Simulation summary

monoclinic Bi2Sb2Se3Te2S (space group Cm) by PBE+D3(BJ) => mean nearest-neighbour (NN) distance of tellurium for a coordination number of 3 3.052 Å, mean nearest-neighbour (NN) distance of sulfur for a coordination number of 3 2.949 Å
AuGaGeTe3Se (space group P1) by DFT-PBE => mean nearest-neighbour (NN) distance of tellurium for a coordination number of 3 2.693 Å
Sb4Se3TeS2 (space group Cm) by PBE+D3(BJ) => mean nearest-neighbour (NN) distance of tellurium for a coordination number of 3 2.954 Å, mean nearest-neighbour (NN) distance of sulfur for a coordination number of 3 2.785 Å
monoclinic Bi8TeSe5 (space group P2/m) by PBE+D3(BJ) => mean nearest-neighbour (NN) distance of tellurium for a coordination number of 3 3.180 Å, mean nearest-neighbour (NN) distance of selenium for a coordination number of 3 2.946 Å
triclinic AuGaGeTeSe3 (space group P1) by DFT-PBE => mean nearest-neighbour (NN) distance of tellurium for a coordination number of 3 2.670 Å
monoclinic Bi4TeS3Se2 (space group P2/m) by PBE+D3(BJ) => mean nearest-neighbour (NN) distance of tellurium for a coordination number of 3 3.124 Å, mean nearest-neighbour (NN) distance of sulfur for a coordination number of 3 2.835 Å
monoclinic Sn2S3Te (space group Pm) by PBE+D3(BJ) => mean nearest-neighbour (NN) distance of tellurium for a coordination number of 3 2.921 Å
monoclinic SnGeSb4Te4S4 (space group Cm) by rev-vdW-DF2 => mean nearest-neighbour (NN) distance of tellurium for a coordination number of 3 2.995 Å, mean nearest-neighbour (NN) distance of sulfur for a coordination number of 3 2.729 Å
triclinic Pd4Se4Te3S (space group P1) by DFT-PBEsol => mean nearest-neighbour (NN) distance of tellurium for a coordination number of 3 2.665 Å
Fe2Te3S (space group Pm) by DFT-PBEsol => mean nearest-neighbour (NN) distance of tellurium for a coordination number of 3 2.492 Å, mean nearest-neighbour (NN) distance of sulfur for a coordination number of 3 2.338 Å
monoclinic Hf3ZrTe5Se3 (space group Cm) by r²SCAN+D3(BJ) => mean nearest-neighbour (NN) distance of tellurium for a coordination number of 3 2.881 Å
monoclinic Bi4Te3SSe2 (space group Pm) by PBE+D3(BJ) => mean nearest-neighbour (NN) distance of tellurium for a coordination number of 3 3.148 Å, mean nearest-neighbour (NN) distance of sulfur for a coordination number of 3 2.773 Å